1. CsCl-type ruthenium monosilicide, Cu substituting for Ru, 1 in 16: DFT (PBEsol) density of states within about 0.4 eV of the Fermi level 0.228 states/eV per atom
2. Rb2NaNiF6 [Fm-3m], (110) surface, 5.9 Å film: r2SCAN meta-GGA mean distance to the nearest neighbour 2.083 Å, distance between the film's outermost nuclei 5.199 Å, shortest distance between two atoms 1.786 Å
3. Ca2SbAt [R-3m], neutral At vacancy, 28-atom cell: sX-LDA calculated widest gap near the Fermi level 0.552 eV, calculated gap between filled and empty levels 0.186 eV, net spin moment of the cell 1 μB, largest spin moment on one atom 0.010 μB
4. MnI4 [P-1], Re substituting for Mn, 1 in 6: r2SCAN+rVV10 (remark: doubtful: the moment doesn't fit the electron count, so bands are partly filled on this k-mesh) net spin moment of the cell 18.25 μB, largest spin moment on one atom 3.964 μB
5. (010) monoclinic HfNb$_2$Sn surface [P2$_1$/m], 3.6 Å film: DFT (PBEsol) work function 3.8 eV
6. monoclinic LaNaNiO$_6$W [P2$_1$/m]: r2SCAN meta-GGA lattice constant a 5.516 Å, lattice constant b 5.488 Å, lattice constant c 7.823 Å
7. (110) tetragonal HfMn$_2$Nb surface [P4/mmm], 6.5 Å film: r2SCAN meta-GGA density of states within about 0.2 eV of the Fermi level 0.698 states/eV per atom, spin polarisation near the Fermi level -23.94 %, largest spin moment on one atom 3.064 μB
8. (100) monoclinic Mo$_7$W$_5$ surface [C2/m], 13.3 Å film: HSE06 hybrid DFT (remark: doubtful) density of states within about 0.2 eV of the Fermi level 0.468 states/eV per atom
9. orthorhombic La$_4$SSbSe$_2$ [Imma], neutral Sb vacancy, 32-atom cell, from the pure elements: DFT (PBEsol) formation energy 3.1 eV
10. (110) tetragonal AsBiCa$_2$ surface [P4/mmm], 10.0 Å film: HSE06 hybrid DFT calculated band gap 0.0 eV
11. monoclinic Li$_2$ScSe$_4$Y [P2/m], neutral Li vacancy (site 1 of 2), 32-atom cell: r2SCAN meta-GGA mean outward shift of the defect site's first shell of neighbours 0.045 Å, largest shift of a host atom 0.050 Å
12. (001) orthorhombic thallium triiodide surface [Pnma], 4.8 Å film: HSE06 hybrid DFT electron affinity 3.9 eV